Calculated properties

At the DFT-r2SCAN level, the B–B complex (BC–BSi) in 3C-SiC [F-43m] (3C polytype, charge +1, C3v symmetry, atom: the defect's B nearest to Si, with 3 Si as neighbours) (remark: a nearby empty level may soften the modes too much; may depend on the cell's size and k-points) shows a single-atom (Einstein) wavenumber (stiffest axis, with all other atoms held) of 777 cm-1, a single-atom (Einstein) wavenumber (middle axis, with all other atoms held) of 670 cm-1 and a single-atom (Einstein) wavenumber (softest axis, with all other atoms held) of 348 cm-1. According to DFT-HSE06, the B–Be complex (BAl–BeAl) in wurtzite AlN [P6_3mc] (charge 0, spin 1/2, about C1 symmetry, nucleus: B with 4 N at 1.60 to 1.67 Å, part of the defect, 1.6 Å from the atom with the most spin) (remark: in a test radical the isotropic part was over 25% off the all-electron value) has a principal ¹¹B hyperfine value (smallest in size) of -17.6 MHz, a principal ¹¹B hyperfine value (middle in size) of -24.7 MHz, a principal ¹¹B hyperfine value (largest in size) of -25.9 MHz and a core-polarization part of the isotropic ¹¹B hyperfine coupling of 2.08 MHz. According to r2SCAN with semicore states, an O atom (bonded to 3 Ga and 1 Zn at 1.96 to 2.01 Å) in amorphous In-Ga-Zn oxide (In:Ga:Zn = 1:4:1) (defect-free, quenched sample 5) (remark: such values missed their lab check; a learned potential made the glass) has a quadrupole coupling C_Q of ¹⁷O of -2.80 MHz. At the r2SCAN+rVV10 level, the band of the rock of NH2 bonded to N (mixed with the bend of NH bonded to Mo and N; one mode per cell) at the reacting site after the step O-MoCl4* + N2H4 → O-MoCl3(NHNH2)* + HCl (earlier: MoCl5 binds at O-H and loses Cl as HCl) on α-cristobalite SiO2(101) with 4.9 single silanols per nm² (1.6 nm² cell) (remark: the product may have lower forms) shows a share of the named motion in the band of 67 %. At the optB88-vdW//rev-vdW-DF2 level, H-covered Ir(100) surface (atomic H adlayer) (surface cell area 1.19 nm²) shows a mean formation energy per adsorbate (0.8 per nm², against H2(g)) of -0.60 eV, a mean formation energy per adsorbate (2.5 per nm², against H2(g)) of -0.60 eV, a mean formation energy per adsorbate (5.0 per nm², against H2(g)) of -0.61 eV, a mean formation energy per adsorbate (7.6 per nm², against H2(g)) of -0.61 eV, a mean formation energy per adsorbate (10.1 per nm², against H2(g)) of -0.62 eV and a mean formation energy per adsorbate (13.4 per nm², against H2(g)) of -0.63 eV. According to harmonic transition-state theory on r2SCAN+rVV10//rev-vdW-DF2, H2* + I* → HI* + H* on an Si/Ti-terminated Ti5Si3(0001) slab (remark: the same calculation in rev-vdW-DF2 missed its lab check on barriers; run without spin, with rev-vdW-DF2's change with spin added; the program warned about an electronic state; the barrier may be too low, as DFT didn't follow the whole path) has a log10 of the forward rate constant in s⁻¹ (200 °C, per site at unit coverages) of -17.3, a log10 of the forward rate constant in s⁻¹ (300 °C, per site at unit coverages) of -12.2, a log10 of the forward rate constant in s⁻¹ (400 °C, per site at unit coverages) of -8.6 and a log10 of the backward rate constant in s⁻¹ (300 °C, per site at unit coverages) of -1.9. At the rev-vdW-DF2 level, a 3-atom Mo cluster on bare monoclinic WO3(001) (lowest form found, unreacted with the surface) (remark: the same calculation in r2SCAN+rVV10 missed its lab check; an atom lies within the surface; may include a change of the surface itself; includes a change of depth between the clusters; rests on an intact structure that is metastable against reacting with the surface; a cluster reacted with the surface in this method) shows an energy to detach one atom as an isolated adatom of -0.02 eV. At the DFT-r2SCAN level, an O vacancy with added NH near the a-HfO2/a-SiO2 interface (1.2 Å from interface 1 on the amorphous HfO2 side) (remark: one site in one model; a nearby site is lower; a lower state of another sort isn't counted; a lower structure may be missing; not checked against measurements) shows a passivation reaction energy (negative if exothermic) exchanging atoms with N2 molecules and H2 molecules (Fermi level at mid-gap of amorphous HfO2) of -2.02 eV and a passivation reaction energy (negative if exothermic) from NH3, releasing H2 (Fermi level at mid-gap of amorphous HfO2) of -1.03 eV.